Simulation summary

| Crystal | Symmetry | System | Method | Remark | Result |
|---|---|---|---|---|---|
| LiBaN | P42/mmc | - | GGA-PBEsol | - | V/N 20.1 Å^3/atom |
| Ni5Co | P-6m2, no. 187 | - | OFR2 | - | electronic density of states near the Fermi level (within about 0.2 eV) 1.479 states/eV per atom; spin polarisation near the Fermi level -78.60 %; largest atomic spin magnetic moment 1.758 μB |
| PdHfGeSi | Pmn2_1, no. 31 | on the lattice of TiPdGeSi | GGA-PBEsol | - | average nearest-neighbour interatomic distance 2.550 Å; mean Hf-site bond distance (CN = 10) 2.746 Å |
| Hf4CN3 | Cmmm, no. 65 | - | GGA-PBEsol | - | theoretical VBM–CBM gap 0.00 eV |
| PbRuTaLi | F-43m, no. 216 | - | PBEsol+DMFT | - | largest screened d-shell local moment in the paramagnetic phase 0.050 μB; maximum short-time (τ = 0) d-shell moment 1.468 μB |
| KZnHgGaSe4 | I-4 | - | GGA-PBEsol | doubtful: the cell and its end members may not have kept one structure | excess enthalpy over a mechanical mixture of I-4 KZn2GaSe4 and I-4 KHg2GaSe4 0.155 meV per atom |
| PbZn3Se4 | P-43m | on the lattice of PbZn3S4 | optB88-vdW | doubtful: the pseudopotential, basis or grid may have caused an error; without LO-TO splitting | maximum zone-center phonon frequency (no LO-TO splitting) 266 cm⁻¹ |
| Ca3WO6 | P21/c | +1.5% shear strain between [100] and [010] | PET-MAD-S 1.6 (machine-learned potential) | - | E_strained − E_unstrained 0.645 meV per atom; shear stress τ 1.084 GPa |